Simulation summary

double sulfur vacancy on neighbouring sites of one atomic plane in unsupported monolayer GaS | rev-vdW-DF2 (remark: such values missed their lab check) | (−/0) charge transition level above the VBM 1.59 eV | (−/0) charge transition level below the CBM 0.83 eV | (0/-1) charge transition level relative to the vacuum level -4.85 eV | (2−/−) charge transition level above the VBM 2.48 eV | (2−/−) charge transition level below the CBM -0.05 eV | (-1/-2) charge transition level relative to the vacuum level -3.97 eV
baddeleyite-type HfO<sub>2</sub>, As<sub>i</sub> center | DD-RSH-CAM (remark: a lower state may be missing; this method missed its lab check) | (+/3+) charge transition level above the VBM 3.86 eV | (+/3+) charge transition level below the CBM 2.93 eV | (−/+) charge transition level above the VBM 4.92 eV | (−/+) charge transition level below the CBM 1.87 eV | (3−/−) charge transition level above the VBM 5.13 eV | (3−/−) charge transition level below the CBM 1.65 eV